First-principles data

When a bismuth substitutional on sulfur (site 3 of 4) in MoNb2ReS8 (Imm2) (1-in-16 replacement) is calculated with r2SCAN-L (remark: doubtful: the average over energy may be far from the value at the Fermi level itself, and can even change the other way), the DOS near E_F (about ±0.4 eV) is 0.537 states/eV per atom.